Simulation summary

Compound & Space group & expt. & Theory & Result \\
\hline
SrCu2O2 & I4_1/amd, No. 141 & density = 5.51 g/cm³ (single crystal, direct density measurement) & r2SCAN+rVV10 & volumetric mass density 5.70 g/cm³; formation energy ΔE_cp relative to the most competing phases 38 meV/atom; crystal binding energy relative to isolated atoms 4.72 eV per atom \\
Y17Zr6MoO36 & P1, No. 1 & - & r2SCAN & volumetric mass density 5.24 g/cm³; formation energy ΔE_cp relative to the most competing phases 130 meV/atom; crystal binding energy relative to isolated atoms 7.15 eV per atom \\
cubic SrFeO3 & Pm-3m & density = 5.488 g/cm³ (perovskite, from unit-cell volume) & BEEF-vdW & volumetric mass density 5.51 g/cm³; formation energy ΔE_cp relative to the most competing phases -16 meV/atom; density of states at the Fermi energy 0.22 per eV per atom \\
rock-salt lead(II) telluride & Fm-3m, No. 225 & density = 8.2379 g/cm³ (single crystal, 303.2 K), cohesive energy = 465 kJ/mol (heats of formation) & r2SCAN+rVV10 & volumetric mass density 8.10 g/cm³; formation energy ΔE_cp relative to the most competing phases -283 meV/atom; crystal binding energy relative to isolated atoms 3.27 eV per atom \\
SrAu5Cd & I-4m2 & - & r2SCAN & volumetric mass density 13.63 g/cm³; formation energy ΔE_cp relative to the most competing phases 4 meV/atom; crystal binding energy relative to isolated atoms 3.32 eV per atom; density of states at the Fermi energy 0.33 per eV per atom \\
Cd3Mo(H2PO3)8·4H2O & P1, No. 1 & - & r2SCAN+rVV10 & volumetric mass density 2.95 g/cm³; formation energy ΔE_cp relative to the most competing phases 65 meV/atom; crystal binding energy relative to isolated atoms 4.15 eV per atom \\
Ag2GaAlO4 & P-3m1, No. 164 & - & r2SCAN & volumetric mass density 6.80 g/cm³; formation energy ΔE_cp relative to the most competing phases 8 meV/atom; crystal binding energy relative to isolated atoms 4.74 eV per atom \\
ZrAuZn2 & Fm-3m, No. 225 & - & r2SCAN & volumetric mass density 10.57 g/cm³; formation energy ΔE_cp relative to the most competing phases 104 meV/atom; crystal binding energy relative to isolated atoms 3.32 eV per atom; density of states at the Fermi energy 0.47 per eV per atom \\